formula & system & theory & remark & result \\
\hline
one N atom replacing one O atom in a-InGaZnO4 & at an O site originally bonded to Ga at 1.81 Å, Zn at 2.00 Å, In at 2.10 Å & HISS & a learned potential made the glass; not checked against measurements, and a related check on crystals missed; one site in one model & ΔE_rxn of O vacancy filling (½N2 reference, charge 0 → -1, EF = EC, negative when favored) 0.17 eV; ΔE_rxn of O vacancy filling (½N2 reference, charge +2 → -1, EF = EC, negative when favored) -0.34 eV \\
O-site N dopant in amorphous InGaZnO (In/Ga/Zn = 2/1/1) & at an O site originally bonded to Zn at 1.91 Å, Zn at 1.95 Å, In at 2.18 Å, In at 2.28 Å & DFT-HSE06 & a learned potential made the glass; not checked against measurements, and a related check on crystals missed; one site in one model & ΔE_rxn of O vacancy filling (½N2 reference, charge 0 → -1, EF = EC, negative when favored) 0.21 eV; ΔE_rxn of O vacancy filling (½N2 reference, charge +2 → -1, EF = EC, negative when favored) 0.43 eV \\
one F atom replacing one O atom in a-Ga2O3 & at an O site originally bonded to Ga at 1.83 Å, Ga at 1.91 Å, Ga at 1.92 Å & DFT-r2SCAN & a learned potential made the glass; not checked against measurements; one site in one model & ΔE_rxn of O vacancy filling (½F2 reference, charge 0 → +1, EF = EC, negative when favored) -3.94 eV; ΔE_rxn of O vacancy filling (½F2 reference, charge +2 → +1, EF = EC, negative when favored) -4.73 eV \\
O-site N dopant in amorphous InGaZnO (In/Ga/Zn = 3/1/2) & mean over sites & DFT-HSE06 & a learned potential made the glass; not checked against measurements, and a related check on crystals missed; the sites that gave a value needn't be typical & ΔE_rxn of O vacancy filling (½N2 reference, charge 0 → -1, EF = EC, negative when favored) 1.06 eV; ΔE_rxn of O vacancy filling (½N2 reference, charge +2 → -1, EF = EC, negative when favored) 1.09 eV \\